clean TiN(100) surface with an adsorbed Cu_3 cluster, minimum-energy configuration found, non-reacted with the surface | r²SCAN+rVV10 (remark: this method missed its lab check) | binding energy per atom against isolated adatoms (positive if bound): 0.71 eV | energy to detach one atom as an isolated adatom: 1.00 eV | energy per atom relative to the bulk metal: 1.47 eV | binding energy per atom against free atoms (positive if bound): 2.66 eV
Ta 2-mer on Si(111) with a complete CH₃ termination of one CH₃ on every top Si atom, minimum-energy configuration found, non-reacted with the surface | HSE06+D3(BJ)//r²SCAN+rVV10 (remark: the same calculation in r2SCAN+rVV10 missed its lab check; may include a change of the surface itself; rests on an intact structure that is metastable against reacting with the surface; a lower structure may have been missed) | binding energy per atom against isolated adatoms (positive if bound): 1.95 eV | energy to detach one atom as an isolated adatom: 3.90 eV